WS<sub>2</sub>, sheet, +2% biaxial strain in its plane / GGA-PBE / total energy per atom referenced to zero strain 12.11 meV per atom / average in-plane stress (tensile positive) 3.268 N/m
AsMn<sub>2</sub>SbO<sub>6</sub> (No. 160), +1.5% biaxial strain in the (0001) plane / PET-OMat-S (machine-learned potential) / total energy per atom referenced to zero strain 3.741 meV per atom / average in-plane stress (tensile positive) 2.889 GPa
YSc<sub>2</sub>N<sub>3</sub> (No. 164), +1% biaxial strain in the (0001) plane / PET-OMat-S (machine-learned potential) / total energy per atom referenced to zero strain 3.151 meV per atom / average in-plane stress (tensile positive) 3.973 GPa
NbTaO<sub>5</sub> (No. 12), -2% uniaxial strain along [010] / PET-OMat-S (machine-learned potential) / total energy per atom referenced to zero strain 7.577 meV per atom / σ (uniaxial, tension positive) -7.478 GPa